Computed values

| compound | case | functional | remark | electronic reaction energy [eV] | reaction free energy with each gas at 1 bar (200 °C) [eV] | reaction free energy with each gas at 1 bar (300 °C) [eV] | reaction free energy with each gas at 1 bar (400 °C) [eV] |
|---|---|---|---|---|---|---|---|
| reaction Ni(Me-amd)2(g) + H2(g) → Ni(s) + 4 HCN(g) + 4 CH4(g) | Me-amd: N,N'-dimethylacetamidinate | rev-vdW-DF2 | this method missed its lab check, putting depositions too far uphill | 2.40 | -2.29 | -3.17 | -4.05 |
| reaction W((CH3)3CN)2(N(CH3)2)2(g) + 2 NH3(g) → W(s) + 3 HN(CH3)2(g) + 3 CH3NCH2(g) | - | RPBE//rev-vdW-DF2 | this method missed its lab check, putting depositions too far uphill | 3.92 | 1.26 | 0.76 | 0.26 |
| reaction 5 MoF5(g) + 34/3 SiH3CH3(g) → Mo5Si3(s) + 25/3 SiF3CH3(g) + 31/2 H2(g) + 3 CH4(g) | - | r²SCAN+rVV10//rev-vdW-DF2 | this method missed its lab check, putting depositions too far uphill | -36.83 | -40.79 | -41.56 | -42.37 |
| reaction 2 Mo(CO)6(g) + 3/2 (CH3)2NNH2(g) → Mo2N(s) + 3/2 HN(CH3)2(g) + 12 CO(g) + 1/2 NH3(g) | - | RPBE//rev-vdW-DF2 | this method missed its lab check, putting depositions too far uphill | 6.88 | -1.11 | -2.63 | -4.12 |